{"formula": "LaB3O6", "sg": "C2/c", "case": "Mg on La's site", "xc": "HSE", "remark": "further charges may be stable", "(0/1−) CTL above the VBM [eV]": 0.89, "(0/1−) CTL below the CBM [eV]": 6.50}
{"formula": "Bi3In5S12", "sg": "C2/m", "case": "In on Bi's site, site 4i at 0.45 0 0.29", "xc": "DD-RSH-CAM", "remark": "further charges may be stable", "(0/2−) CTL above the VBM [eV]": 1.80, "(0/2−) CTL below the CBM [eV]": 0.44}
{"formula": "Zr7Cu4S16", "sg": "#160", "case": "V_Zr, site 3a at 0 0 0.81", "xc": "r²SCAN with HSE06 band edges", "remark": "further charges may be stable", "(2+/0) CTL above the VBM [eV]": 0.23, "(2+/0) CTL below the CBM [eV]": 0.86, "(0/2−) CTL above the VBM [eV]": 0.60, "(0/2−) CTL below the CBM [eV]": 0.49, "(2−/4−) CTL above the VBM [eV]": 0.88, "(2−/4−) CTL below the CBM [eV]": 0.21}
{"formula": "monoclinic hafnium dioxide", "case": "(Li_i + Lu_Hf) complex", "xc": "PBE0", "remark": "some electrons of Lu_Hf–Li_i(-1) may be the host's own", "(0/1−) CTL above the VBM [eV]": 5.97}
{"formula": "Na2Sb4O7", "sg": "#15", "case": "Sn_Sb, site 8f at 0.14 0.25 0.68", "xc": "r²SCAN with HSE06 band edges", "(1+/0) CTL above the VBM [eV]": 1.04, "(1+/0) CTL below the CBM [eV]": 3.00, "(0/1−) CTL above the VBM [eV]": 1.41, "(0/1−) CTL below the CBM [eV]": 2.63}
{"formula": "β-Ga2O3", "sg": "C2/m", "case": "In on Ga's site next to S on O's site", "xc": "PBE0", "(2+/0) CTL above the VBM [eV]": 1.97}
{"formula": "BiSb3Te6", "sg": "#166", "case": "Sb_i", "xc": "HSE", "(3+/1+) CTL above the VBM [eV]": 0.48, "(3+/1+) CTL below the CBM [eV]": 0.05}
{"formula": "Na3Tm2InSe6", "sg": "C2/m", "case": "Se vacancy, site 8j at 0.24 0.34 0.73", "xc": "r²SCAN+rVV10 with HSE06 band edges", "remark": "further charges may be stable; 4f levels left out", "(2+/0) CTL above the VBM [eV]": 1.27, "(2+/0) CTL below the CBM [eV]": 0.93}